rev-vdW-DF2 predicts that a neutral tin-site vacancy (site 3 of 3) in Sn3PdLa4 [Pmm2] (32-atom supercell, elemental reference states) (remark: doubtful: it includes the strain energy of another functional's geometry) has a formation energy E_f of 2.10 eV.

r2SCAN+rVV10 gives neutral sulfur on the indium site (4-fold site) in GaIn3Te3S [Cm] (32-atom supercell, elemental reference states) a formation energy E_f of 2.32 eV.

HSE06 hybrid DFT gives a neutral Mo vacancy in MoPt7 [I4/mmm] (40-atom cell, Pt-rich) (remark: doubtful: it includes the strain energy of another functional's geometry) a formation energy E_f of -0.27 eV.

r2SCAN meta-GGA predicts that a neutral Al vacancy in BiRu2AlO6 [R3] (40-atom cell, from the pure elements) has a formation energy E_f of 5.81 eV.

WC predicts that a neutral copper-site vacancy (next to 8 Cu and 6 Zn) in Zn3Cu4 [I4/mmm] (35-atom simulation cell, Zn-rich chemical potentials) (remark: doubtful: it includes the strain energy of another functional's geometry) has a formation energy E_f of 0.87 eV.

HSE06 hybrid DFT predicts that a neutral native nickel interstitial in NiTi4Zr3Si8 [Pm] (32-atom supercell, elemental reference states) (remark: doubtful: it includes the strain energy of another functional's geometry) has a formation energy E_f of -0.60 eV.

r2SCAN meta-GGA gives neutral titanium on the tantalum site in TiTa2Ba3O9 [P-3m1] (45-atom supercell, elemental reference states) a formation energy E_f of -1.55 eV.

HSE06 hybrid DFT predicts that a neutral gold-site vacancy (site 3 of 3) in Zn3AgAu4Sr2 [P-4m2] (30-atom supercell, elemental reference states) (remark: doubtful: it includes the strain energy of another functional's geometry) has a formation energy E_f of 0.53 eV.

optPBE-vdW predicts that a neutral germanium-site vacancy (site 3 of 6) in Sn2Ge6SeTe7 [P1] (32-atom supercell, elemental reference states) (remark: doubtful: it includes the strain energy of another functional's geometry) has a formation energy E_f of 0.08 eV.

DFT-LDA predicts that neutral tellurium on the scandium site (next to 6 Sb) in Sc3Sb2Te [P6_3/mmc] (48-atom supercell, elemental reference states) (remark: doubtful: it includes the strain energy of another functional's geometry) has a formation energy E_f of 4.47 eV.

r2SCAN meta-GGA predicts that neutral molybdenum on the gallium site in GaMoO4 [I4_1md] (36-atom supercell, elemental reference states) has a formation energy E_f of 0.18 eV.

r2SCAN meta-GGA gives neutral interstitial nitrogen in Co4RhNb [F-43m] (24-atom supercell, elemental reference states) a formation energy E_f of 1.12 eV.